Calculated properties

According to DFT-r2SCAN, a GaAl2P3(101) slab [#9] (GaAl2P3 termination above GaAl2P3) has a mean surface excess energy per unit area of 1.00 J m-2, a depth of empty surface states below the conduction band minimum of 0.45 eV and an azimuthally averaged mean surface stress (tensile > 0) of 0.6 N/m.

According to r2SCAN+rVV10, Co3Bi2S2 [#12] has an E_f of -0.17 eV atom⁻¹.

According to DFT-r2SCAN, a C15 TmAl2(110) slab (a half layer of Al termination above TmAl) has a WF of 4.02 eV.

At the DFT-r2SCAN level, the (20-1) surface of Sc2WMn3 [C2/m] (ending in half a plane of W over Sc) shows a WF of 3.04 eV.

At the r2SCAN+rVV10 with HSE06 band edges level, Tl on Se's site in TlDySe2 [R-3m] (remark: further charges may be stable) shows an emission linewidth at 300 K for hole capture by the -1 charge state of 0.29 eV.

According to DD-RSH-CAM, Si on B's site in SnB4O7 [Pmn21] (site 4b at 0.12 0.67 0.45) has a (+/-) level relative to the valence band maximum of 5.21 eV and a (+/-) level's depth below the conduction band minimum of 0.69 eV.

According to DFT-r2SCAN, a VW2Mo5(101) slab [#139] (VWMo2 termination above WMo3 and, on the other side, WMo3 termination above VWMo2) has a mean surface excess energy per unit area of 3.17 J m-2 and an azimuthally averaged mean surface stress (tensile > 0) of 3.3 N/m.

At the DFT-r2SCAN level, a Sr7Ru4O19(100) slab [#12] (2 O termination above SrO) shows a WF of 5.14 eV.

At the r2SCAN+rVV10 level, a HgCd2Te2Se(010) slab [#36] (HgTe2Se termination above 2 Cd, from the bulk band edges) shows a CBM depth below vacuum of 4.93 eV.

According to DFT-HSE06, an indium vacancy defect (VIn) in indium sesquioxide (In2O3) [#60] has a (3+/2+) level relative to the valence band maximum of 0.68 eV, a (3+/2+) level's depth below the conduction band minimum of 1.79 eV, a (2+/+) level relative to the valence band maximum of 0.74 eV, a (2+/+) level's depth below the conduction band minimum of 1.74 eV, a (+/-) level relative to the valence band maximum of 1.75 eV and a (+/-) level's depth below the conduction band minimum of 0.73 eV.

According to DFT-HSE06, a GeSb4Te6S(0001) slab [#164] (Te termination above Sb and S, from the bulk band edges) has an ionisation energy of 4.70 eV.

According to DFT-r2SCAN, the (110) surface of Ca2Ir2Si [C2/c] (ending in Ca over Ir) has an average surface stress (fxx + fyy)/2 (positive in tension) of 1.5 N/m.

According to DFT-r2SCAN, a neutral titanium vacancy defect (VTi) in TiAu2 [#139] (Ti-rich regime) has a ΔEf of 2.11 eV.

At the DFT-r2SCAN level, Heusler MgPd2Sb shows a distance between the nearest magnesium and palladium atoms of 2.81 Å and a distance between the nearest palladium and antimony atoms of 2.81 Å.

At the DFT-HSE06 level, an oxygen divacancy (VO–VO) in monoclinic zirconium oxide shows a total magnetic moment in charge state +4 of 0 Bohr magnetons, a total magnetic moment in charge state +3 of 1 Bohr magnetons, a total magnetic moment in charge state +1 of 1 Bohr magnetons, a total magnetic moment in charge state 0 of 0 Bohr magnetons and a total magnetic moment in charge state -1 of 1 Bohr magnetons.

According to DFT-r2SCAN, the (111) surface of Ca2Pd2Ge [Fdd2] (ending in Ca over Ge) has a WF of 2.61 eV.

According to r2SCAN with HSE06 band edges, Br on S's site in AgAlP2S6 [Fdd2] (site 16b at 0.02 0.24 0.5, in the growth that favours it most) (remark: further charges may be stable) has a formation energy for EF in the middle of the band gap of 1.58 eV.

According to DFT-r2SCAN, a random substitutional alloy of Ba0.214Sr1.786In2O5 [#46] has a mean atomic volume of 15.8 Å3/atom.

According to DFT-r2SCAN, F on O's site next to Fe on Ga's site in β-Ga2O3 [C2/m] has a binding energy ((F(O)–Fe(Ga))^2+ from F(O)^+ + Fe(Ga)^+, positive means attraction) of -0.39 eV, a binding energy ((F(O)–Fe(Ga))^+ from F(O)^+ + Fe(Ga)^0, positive means attraction) of 0.02 eV and a binding energy ((F(O)–Fe(Ga))^0 from F(O)^+ + Fe(Ga)^-, positive means attraction) of 0.71 eV.

At the r2SCAN with HSE06 band edges level, P on Si's site in Cu2SiSeS2 [Imm2] shows a number of singly occupied orbitals in the +1 charge state of 0.00, a number of singly occupied orbitals in the 0 charge state of 1 and a number of singly occupied orbitals in the -1 charge state of 0.00.

According to DD-RSH-CAM, a nitrogen substitutional on oxygen (NO) in Sr2NdTaO6 [#14] (Wyckoff position 4e at (0.37, 0.27, 0.56)) (remark: 4f levels left out) has a (3+/2+) level relative to the valence band maximum of 2.15 eV, a (3+/2+) level's depth below the conduction band minimum of 4.50 eV, an acceptor ionization energy (0/-) of 3.12 eV and a (0/-) level's depth below the conduction band minimum of 3.52 eV.

According to r2SCAN with HSE06 band edges, Na on Ta's site in NaBa3TaO6 [R-3c] (remark: further charges may be stable) has a PL FWHM (300 K, electron capture, initial charge -3) of 0.49 eV.

At the r2SCAN+rVV10 level, a self-trapped electron in Zn3BeTe4 [P-43m] (remark: no self-trapped carrier was found) shows an energy gain of the trapped state over the delocalized state of 0.00 eV.

According to r2SCAN+rVV10, a self-trapped electron in SrAu2S2 [I41/amd] (remark: no self-trapped carrier was found) has an energy gain of the trapped state over the delocalized state of 0.00 eV.